Calculated properties

1. TaNbRu₂Sb₂ (No. 115): GGA-PBEsol theoretical density 10.41 g cm⁻³, mean nearest-neighbour distance 2.651 Å, avg. distance from Ta to its 4 NNs 2.649 Å, avg. distance from Nb to its 4 NNs 2.654 Å
2. LaNi₂Si₂ (No. 139): LDA DOS within ~0.2 eV of EF 0.790 states/eV per atom